r2SCAN+rVV10 predicts that a W vacancy near the interface of amorphous HfO2 on monolayer WSe2 (3.2 Å into the monolayer WSe2 from interface 1, at a site bonded to 6 Se) (remark: one site in one model; a metastable level in HSE06; the carrier is trapped on other atoms nearby; not converged with the cell's size; the same calculation in HSE06 missed its lab check) has a transition level above valence band of monolayer WSe2 (-2/-3) of 1.00 eV.